compound; symmetry; system; theory; remark; surface energy [J/m2]
Au₅Ag₆Sn; No. 71; (001) facet, d_slab = 6.1 Å; r2SCAN meta-GGA; -; 1.07
Ti₅Mo₃; No. 123; (110) facet, d_slab = 9.0 Å; r2SCAN meta-GGA; -; 2.16
RbLiBr₂; No. 71; (001) facet, d_slab = 7.7 Å; optB88-vdW; doubtful: it includes the strain energy of another functional's geometry; 0.33
Ti₂CrRh; No. 123; (110) facet, d_slab = 4.2 Å; PET-OMat-S (machine-learned potential); -; 2.07
InAl₂Sb₃; No. 44; (010) facet, d_slab = 13.3 Å; PET-OMat-S (machine-learned potential); -; 0.52
SrZnCl₄; No. 88; (001) facet, d_slab = 14.3 Å; SG4; doubtful: it includes the strain energy of another functional's geometry; 0.17
Hf₂Zn; No. 139; (100) facet, d_slab = 9.6 Å; PET-OMat-S (machine-learned potential); -; 1.80
TiMoC; No. 160; (11-20) facet, d_slab = 7.5 Å; GGA-PBEsol; -; 3.37
Y6C2PS3; C2/m; (010) surface, 11.3 Å film; MACE-MPA-0 (machine-learned potential); -; 1.60
WRhPtNi; No. 119; (100) facet, d_slab = 3.8 Å; GGA-PBEsol; -; 2.88
Ir₅Pt; No. 65; (010) facet, d_slab = 11.6 Å; r2SCAN+SOC; doubtful: it includes the strain energy of another functional's geometry; 3.25
AlB2-type YSi₂; -; (10-11) facet, d_slab = 15.7 Å; r2SCAN meta-GGA; -; 0.63